formula	symmetry	case	theory	result
orthorhombic PdNiSi2	Pmn21	(1 0 0) surface, 8.5 Å film	PBEsol	work function 4.8 eV
NbSSe	-	S_Se (q = 0) in a sheet, 36-atom cell	PBEsol	height between the outermost atoms 3.308 Å; mean outward shift of the defect site's first shell of neighbours -0.028 Å; largest shift of a host atom 0.068 Å